Computed values

Compound & Space group & Case & Theory & Remark & Cell volume per atom [Å^3/atom] \\
\hline
tungsten trisulfide & P4/nmm, #129 & P = 2 GPa & GFN1-xTB (tight binding) & doubtful: it relaxed to a cell whose proportions differ from the given one's by over 8% & 26 \\
AlBN$_{2}$ & P$\bar{6}$m2, #187 & - & LDA & - & 11 \\